First-principles data

compound, system, theory, remark, Fermi level above the amorphous InGa3Zn2O8 VBM at which charge states 0 and -1 have equal formation energy [eV]
O interstitial near the amorphous HfO2/amorphous InGa3Zn2O8 interface, "0.2 Å deep in amorphous InGa3Zn2O8 measured from interface 1, 0 state with 1 Hf, 1 O and 1 Zn neighbours, -2 state with 1 Hf, 1 In and 1 Zn neighbours", HISS, one site in one model; a metastable level in HSE06; not converged with the cell's size; the same calculation in HSE06 missed its lab check, 2.56